crystal & space group & system & method & remark & result \\
\hline
WMo$_{2}$Si$_{6}$ & C222, #21 & +1% biaxial strain in the (010) plane & DFT-r2SCAN & - & unit cell dimension a 4.631 Å; unit-cell parameter b 7.905 Å; cell length c 6.654 Å; density ρ 7.420 g cm⁻³; mean NN distance 2.575 Å; minimum distance from Si to its nearest neighbors 2.564 Å \\
Mn$_{2}$IrCo & C2/m, #12 & - & DFT-PBEsol & not the ground state & unit cell dimension a 8.337 Å; unit-cell parameter b 2.560 Å; cell length c 4.324 Å; density ρ 13.21 g cm⁻³; mean NN distance 2.443 Å; lattice parameter β (conventional cell) 100.3 deg \\
GaAl$_{3}$N$_{4}$ & P$\bar{4}$3m, #215 & - & DFT-PBEsol & - & unit cell dimension a 4.407 Å; density ρ 4.011 g cm⁻³; mean NN distance 1.902 Å; minimum distance from Al to its nearest neighbors 1.895 Å; longest center-to-vertex distance in the Al coordination polyhedron 1.895 Å \\
Cr$_{3}$Fe$_{3}$Ni$_{2}$C$_{2}$ & P$\bar{4}$m2, #115 & -0.8% uniaxial strain along [110] & DFT-PBEsol & doubtful & unit cell dimension a 3.719 Å; cell length c 7.479 Å; density ρ 7.466 g cm⁻³; mean NN distance 2.008 Å; minimum distance from Ni to its nearest neighbors 2.590 Å; longest center-to-vertex distance in the Ni coordination polyhedron 2.685 Å \\